First-principles data

Task: estimate the GGA-PBEsol result for Ni3Pd3Fe2 (No. 47).
Answer: magnetocrystalline anisotropy per volume (positive for an easy axis) 0.215 MJ/m³, orbital moment of the most magnetic element 0.062 μB, Poisson's ratio (Hill average) 0.310, longitudinal speed of sound in a polycrystal 5.690 km/s, transverse speed of sound in a polycrystal 2.988 km/s and elastic Debye temperature 430.3 K

Q: What does rVV10 give for FeCo2Nb (No. 123) (remark: not the ground state)?
A: The magnetocrystalline anisotropy per volume (positive for an easy axis) is 0.108 MJ/m³, the orbital moment of the most magnetic element is 0.064 μB, the Poisson's ratio (Hill average) is 0.332, the longitudinal speed of sound in a polycrystal is 5.826 km/s, the transverse speed of sound in a polycrystal is 2.923 km/s and the elastic Debye temperature is 414.2 K.

Q: What does rev-vdW-DF2 give for 1T-MnTe2?
A: The magnetocrystalline anisotropy per volume (positive for an easy axis) is 5.284 MJ/m³, the orbital moment of the most magnetic element is 0.074 μB and the Poisson's ratio (Hill average) is 0.288.

Task: estimate the GGA-PBEsol result for CoPd2Ti (No. 123).
Answer: magnetocrystalline anisotropy per volume (positive for an easy axis) -0.151 MJ/m³, orbital moment of the most magnetic element 0.053 μB, Poisson's ratio (Hill average) 0.274, longitudinal speed of sound in a polycrystal 6.000 km/s, transverse speed of sound in a polycrystal 3.349 km/s and elastic Debye temperature 467.4 K

Q: What does DFT-LDA give for Fe3MnB4 (No. 25)?
A: The magnetocrystalline anisotropy per volume (positive for an easy axis) is -1.186 MJ/m³, the orbital moment of the most magnetic element is 0.012 μB, the Poisson's ratio (Hill average) is 0.292, the longitudinal speed of sound in a polycrystal is 8.524 km/s, the transverse speed of sound in a polycrystal is 4.623 km/s and the elastic Debye temperature is 782.2 K.

Q: What does DFT-LDA give for Mn2GeSn (No. 123) (remark: not the ground state; doubtful: it relaxed to a cell whose proportions differ from the given one's by over 8%)?
A: The magnetocrystalline anisotropy per volume (positive for an easy axis) is 0.150 MJ/m³, the orbital moment of the most magnetic element is 0.026 μB, the Poisson's ratio (Hill average) is 0.421, the longitudinal speed of sound in a polycrystal is 4.519 km/s, the transverse speed of sound in a polycrystal is 1.664 km/s and the elastic Debye temperature is 237.1 K.

Q: What does DFT-LDA give for AgCo (No. 129)?
A: The magnetocrystalline anisotropy per volume (positive for an easy axis) is -1.316 MJ/m³, the orbital moment of the most magnetic element is 0.066 μB, the Poisson's ratio (Hill average) is 0.342, the longitudinal speed of sound in a polycrystal is 4.883 km/s, the transverse speed of sound in a polycrystal is 2.393 km/s and the elastic Debye temperature is 339.3 K.

Task: estimate the GGA-PBEsol result for PdNi2Co (No. 123).
Answer: magnetocrystalline anisotropy per volume (positive for an easy axis) -0.486 MJ/m³, orbital moment of the most magnetic element 0.078 μB, Poisson's ratio (Hill average) 0.312, longitudinal speed of sound in a polycrystal 5.839 km/s, transverse speed of sound in a polycrystal 3.050 km/s and elastic Debye temperature 449.8 K

Q: What does GGA-PBEsol give for NiIrCo2 (No. 123)?
A: The magnetocrystalline anisotropy per volume (positive for an easy axis) is -1.948 MJ/m³, the orbital moment of the most magnetic element is 0.089 μB, the Poisson's ratio (Hill average) is 0.273, the longitudinal speed of sound in a polycrystal is 5.567 km/s, the transverse speed of sound in a polycrystal is 3.112 km/s and the elastic Debye temperature is 458.2 K.

Q: What does GGA-PBEsol give for Rh2MnSc (No. 123)?
A: The magnetocrystalline anisotropy per volume (positive for an easy axis) is -0.771 MJ/m³, the orbital moment of the most magnetic element is 0.020 μB, the Poisson's ratio (Hill average) is 0.303, the longitudinal speed of sound in a polycrystal is 5.687 km/s, the transverse speed of sound in a polycrystal is 3.021 km/s and the elastic Debye temperature is 410.2 K.